Computed values

r²SCAN+SOC gives Pd2Au3In (Fddd) (remark: doubtful: it includes the strain energy of another functional's geometry) a formation enthalpy of -0.28 eV/atom.
PET-MAD-S 1.6 (machine-learned potential) gives Sc4InBiN2 (P-6m2) a formation enthalpy of -1.34 eV/atom.
PBEsol gives Ca3PdIn3Ge2 (P-62m) a formation enthalpy of -0.66 eV/atom.
PBEsol gives Mg5Au6Ga (Immm) a formation enthalpy of -0.56 eV/atom.
r2SCAN predicts that Li2TlCl3 (Immm) has a formation enthalpy of -1.76 eV/atom.
r²SCAN+D4 gives In2Ga2Se5Te (Cm) a formation enthalpy of -0.58 eV/atom.
HSE06 gives SrPd2As4 (I4/mmm) a formation enthalpy of -0.55 eV/atom.
PBEsol gives La3Y2Sc4Ga6 (F222) a formation enthalpy of -0.48 eV/atom.